DFT results

1. a-Al$_{2}$O$_{3}$ functionalized with OH at 7.2 groups/nm², I atom (bonded to Ti) of intact adsorbed TiI4, coverage 0.90 per nm²: r²SCAN on r²SCAN+rVV10 geometries (remark: one small patch, and a learned potential made the glass; the surface is metastable, as it has a lower form; partly dissociated, with a bond stretched by over 18%; a bond of the surface opens) initial-state Bader charge of I (no core hole) -0.48 e, Bader charge on I in the core-hole state, including the charge of the hole 0.10 e, adsorbate Bader electron gain in the core-hole state (overstates charge transfer) 0.21
2. surface-bound Al(N(CH$_{3}$)$_{2}$)Cl$_{2}$ on CoAl (110), Al/Co-terminated: rev-vdW-DF2 (remark: this method missed its lab check on binding energies; some starts fell apart, so it may be short-lived) harmonic Gibbs free energy of adsorption at 10 Pa and 200 °C -0.90 eV, harmonic Gibbs free energy of adsorption at 10 Pa and 300 °C -0.62 eV, harmonic Gibbs free energy of adsorption at 10 Pa and 400 °C -0.34 eV
3. wurtzite AlN co-doped with Mg (16.7% of cation sites) and Hf (16.7% of cation sites), (0001) film at +3% biaxial strain, one quasi-random Al32Mg8Hf8N48 cell: DFT-LDA (remark: not checked against measurements) longitudinal sound velocity v$_{33}$^D 7.08 km s⁻¹
4. amorphous In-Ga-Zn oxide (In:Ga:Zn = 2:3:1), Ga atom (bonded to 5 O; 3.52 Å from the defect) at interstitial H (charge +1; as a hydroxyl; nearest metals Ga at 2.4 Å, In at 2.4 Å, Zn at 2.5 Å, Ga at 2.6 Å and Ga at 2.9 Å): HSE06 on r²SCAN geometries (remark: such values missed their lab check; a learned potential made the glass; the sign means little, as η is near 1) nuclear quadrupole coupling constant C_Q of ⁷¹Ga -8.6 MHz
5. an extra Ru atom in amorphous AlN, mean over cells' lowest sites: r²SCAN+rVV10 on r²SCAN geometries (remark: not checked against measurements; a learned potential made the glass) (+2/+1) charge transition level above the VBM 0.57 eV, (+1/0) charge transition level above the VBM 1.02 eV, (0/−1) charge transition level above the VBM 1.83 eV
6. Si$_{0.5}$Ge$_{0.5}$(100)(2×1) with two F per dimer (one on each atom), etch step (*Ge)(*GeF)(*Si)SiF + HF(g) → (*GeF)(*Si)SiF2 + *GeH (HF breaking the Si-Ge back bond), at the Si that starts bonded to F at 1.59, Si at 2.35, Ge at 2.39 and Ge at 2.47 Å, whose 2.39 Å bond breaks, 1.22 nm² cell: HSE06-D3(BJ)//r²SCAN+rVV10 (remark: its k-points omit Γ, so the gap may be too wide; one random arrangement of the alloy) theoretical pre-reaction bandgap of the thin slab with surface states 1.82 eV, energy of the highest occupied state of the initial slab, referenced to vacuum -7.36 eV, E$_{LUMO}$ (slab, before reaction, vs. vacuum) -5.54 eV, theoretical band gap of the thin slab at the transition state, including surface states 1.80 eV, theoretical electronic gap of the thin slab model with surface-bound products, counting surface states 1.96 eV
7. an isolated pair of neutral Ne and Ni atoms, lowest electronic state found: scalar-relativistic r²SCAN highest occupied orbital eigenvalue ε$_{H}$ at 0.15 Å -7.42 eV, highest occupied orbital eigenvalue ε$_{H}$ at 0.2 Å -6.59 eV, highest occupied orbital eigenvalue ε$_{H}$ at 0.25 Å -5.92 eV, highest occupied orbital eigenvalue ε$_{H}$ at 0.3 Å -4.42 eV, highest occupied orbital eigenvalue ε$_{H}$ at 0.35 Å -7.26 eV, highest occupied orbital eigenvalue ε$_{H}$ at 0.4 Å -7.53 eV
8. cubic CaF$_{2}$ [No. 225], nickel interstitial defect: r²SCAN with HSE06 band edges (remark: a lower state may be missing; an unsure finite-size correction) ZPL (e⁻ capture at q = +2) 4.88 eV, relaxation energy for electron capture in charge state +2 2.04 eV, average vibrational quantum for electron capture by a centre of charge +2 47 meV, lower bound on the Huang–Rhys factor S for electron capture in charge state +2 43.4, classical barrier for nonradiative electron capture in the +2 charge state 0.98 eV, FWHM at room temperature of the luminescence from electron capture by a centre of charge +2 0.86 eV
9. bare W(110), reaction Ti(NMe2)4 → Ti(NMe2)3* + NMe2* (Ti(NMe2)4 = tetrakis(dimethylamido)titanium), 1.13 nm² cell: optB88-vdW//r²SCAN+rVV10 (remark: not checked against measurements) reaction energy before product desorption, relative to the separated reactants -2.91 eV
10. m-HfO$_{2}$ (010) slab in vacuum (P21/c, 5 cation layers), bare: PBEsol on r²SCAN+rVV10 geometries (remark: not checked against measurements; it may have no barrier to the lower form; only metastable) surface formation energy (mean of both faces) 1.82 J m⁻², ΔE vs. bulk monoclinic (P21/c) 598.6 meV per cation, absolute difference in E$_{vac}$ between the top and bottom surfaces 0.06 eV
11. gas-phase dissociative ionization e⁻ + TeEtF → TeF⁺ + C2H5 + 2 e⁻: r²SCAN-D4//ωB97X-D3(BJ) (remark: not checked against measurements) minimum energy thermochemically required for the reaction at 0 K 11.15 eV
12. AlHI* → AlI* + H* on the Al-terminated Al$_{3}$Ta(110) surface: RPBE//rev-vdW-DF2 (remark: this method puts whole depositions too far uphill; the surface itself rearranges) reaction energy E$_{rxn}$, non-interacting separate adsorbates 0.62 eV